Calculated properties

1. GeO2 (I41/amd): DFT (r2SCAN) (remark: doubtful: two programs disagree under PBEsol) energy relative to the C2/m phase -36.75 meV atom⁻¹
2. SbSe2 (Pa-3): PET-MAD-S 1.6 (machine-learned potential) (remark: doubtful: it includes the strain energy of another functional's geometry) energy relative to the C2/m phase 245.2 meV atom⁻¹